Simulation summary

formula	symmetry	theory	remark	result
MoPt4	I4/m	LDA	-	energy of formation -0.30 eV/atom
WCo3Al2	P4/mmm	r²SCAN	-	lowest optical phonon at the zone centre (negative if imaginary) 125.5 cm⁻¹
CdSnS2	P4/mmm	HSE	-	energy of formation -0.47 eV/atom
C2BrNO	P-1	rVV10	doubtful	hole mass (harmonic mean over directions) 2.542 m_e